First-principles data

With HSE06 + one-dimensional multiphonon theory, we obtain for In on P's site in zinc-blende InP (F-43m) (net spin 2 μB at charge +2 and 3 μB at charge +1) (remark: the spin is unsure; from an extrapolated curve; other routes probably dominate; such values missed their lab check badly, and real capture can be far faster) a direct multiphonon capture cross-section at 300 K (electron capture at charge +2) of 1.4e-18 cm², a direct multiphonon capture cross-section at 150 K (electron capture at charge +2) of 2.9e-20 cm², a direct multiphonon capture cross-section at 450 K (electron capture at charge +2) of 5.7e-18 cm², a direct multiphonon capture coefficient at 300 K (electron capture at charge +2) of 5.9e-11 cm³/s and an activation energy of the capture cross-section near 300 K (electron capture at charge +2) of 0.11 eV.
With HISS + one-dimensional multiphonon theory with HSE06 coupling, we obtain for a vacancy of Ti in rutile TiO2 (P42/mnm) (net spin 1 μB at charge -1 and 0 μB at charge -2, in a metastable form at charge -2) (remark: one charge is never the lowest (negative U); depends on the cell's size; other routes probably dominate; such values missed their lab check badly, and real capture can be far faster) a direct multiphonon capture cross-section at 300 K (electron capture at charge -1) of 7.2e-17 cm².
Calculations on the Al–H complex (Al$_\text{Si}$–H$_\text{i}$) in beta-N$_4$Si$_3$ (No. 176) (net spin 1 μB at charge -1 and 0 μB at charge -2) with DD-r2SCAN + one-dimensional multiphonon theory with HSE06 coupling (remark: one charge is never the lowest (negative U); it has rearranged away from the named sites; the pair isn't bound at some charges; one vibration describes it poorly; depends on where the coupling is taken; such values missed their lab check badly, and real capture can be far faster) yield a direct multiphonon capture cross-section at 300 K (electron capture at charge -1) of 1.3e-22 cm².
Calculations on the Bi–Bi complex (Bi$_\text{Si}$–Bi$_\text{Si}$) in Si (net spin 1 μB at charge +1 and 0 μB at charge 0) with r2SCAN + one-dimensional multiphonon theory with HSE06 coupling (remark: one charge is never the lowest (negative U); it has rearranged away from the named sites; the pair isn't bound at some charges; one vibration describes it poorly; from an extrapolated curve; such values missed their lab check badly, and real capture can be far faster) yield a direct multiphonon capture cross-section at 300 K (hole capture at charge 0) of 5.8e-17 cm².
Calculations on a Pd substitutional in Ge (net spin 1 μB at charge +1 and 0 μB at charge 0) with r2SCAN + one-dimensional multiphonon theory with HSE06 coupling (remark: the spin is unsure; one charge would lose its carrier to a band; such values missed their lab check badly, and real capture can be far faster) yield a direct multiphonon capture cross-section at 300 K (hole capture at charge 0) of 3.5e-15 cm².
Calculations on Hg substituting for Ti in tetragonal O$_3$SrTi (net spin 0 μB at charge +2 and 1 μB at charge +1) with HSE06 + one-dimensional multiphonon theory (remark: one charge is never the lowest (negative U); depends on the cell's size; may include a distortion of the host itself; other routes probably dominate; such values missed their lab check badly, and real capture can be far faster) yield a direct multiphonon capture cross-section at 300 K (electron capture at charge +2) of 3.2e-17 cm², a direct multiphonon capture cross-section at 150 K (electron capture at charge +2) of 2.7e-17 cm², a direct multiphonon capture cross-section at 450 K (electron capture at charge +2) of 4.8e-17 cm², a direct multiphonon capture coefficient at 300 K (electron capture at charge +2) of 3.7e-10 cm³/s, an activation energy of the capture cross-section near 300 K (electron capture at charge +2) of 0.02 eV and a direct multiphonon capture cross-section at 300 K (hole capture at charge +1) of 1e-17 cm².
With HISS + one-dimensional multiphonon theory with HSE06 coupling, we obtain for In on Sn's site in rutile SnO2 (P42/mnm) (net spin 2 μB at charge +1 and 1 μB at charge 0) (remark: such values missed their lab check badly, and real capture can be far faster) a direct multiphonon capture cross-section at 300 K (hole capture at charge 0) of 4.9e-15 cm².
Calculations on the F–H complex (F$_\text{O}$–H$_\text{i}$) in α-Al$_2$O$_3$ (No. 167) (net spin 1 μB at charge -1 and 0 μB at charge -2, in a metastable form at charge -1) with DD-r2SCAN + one-dimensional multiphonon theory with HSE06 coupling (remark: one charge is never the lowest (negative U); it has rearranged away from the named sites; such values missed their lab check badly, and real capture can be far faster) yield a direct multiphonon capture cross-section at 300 K (electron capture at charge -1) of 5.4e-16 cm².